First-principles data

formula  space group  case  method  remark  surface energy [J m-2]
Sn2SbAs3  Immm  (103) surface plane  DFT (LDA)  -  0.48
Ga2AuIr8Ta9Si7  I-4m2  (001) surface plane  DFT (r2SCAN)  -  2.19
GeSi7C8  P3m1  (0001) surface plane  DFT (r2SCAN)  may be polar  3.84
LuBO3  Imma  (112) surface  DFT (r2SCAN)  -  0.05
W2MoSe4S2  R3m  (0001) surface  r2SCAN+rVV10  -  0.19
Co7Mn  Im-3m  (100) surface plane  DFT (r2SCAN)  -  2.61
TaAu3Te4  P-43m  (110) surface plane  r2SCAN+rVV10  -  0.55
NiCoSi4  R-3m  (0001) surface plane, NM calculation  DFT (r2SCAN)  -  1.50
Ta3Ge  Cmcm  (023) surface plane  DFT (r2SCAN)  -  2.59
AgTlTe  Pnma  (211) surface plane  r2SCAN+rVV10  -  0.45
NaC6  P2/m  (010) surface  DFT (r2SCAN)  -  0.11
Mg23La6Si  Fm-3m  (110) surface plane  DFT (r2SCAN)  -  0.92
Cs2Mg8Te9  Pm-3m  (111) surface  r2SCAN+rVV10  -  0.33
Sn2Zr11Te3  F222  (100) surface plane  r2SCAN+rVV10  -  1.49
BeHfN2  P3m1  (11-20) surface  DFT (r2SCAN)  -  1.57
Cd2MgAs2  I41/acd  (110) surface plane  r2SCAN+rVV10  -  0.69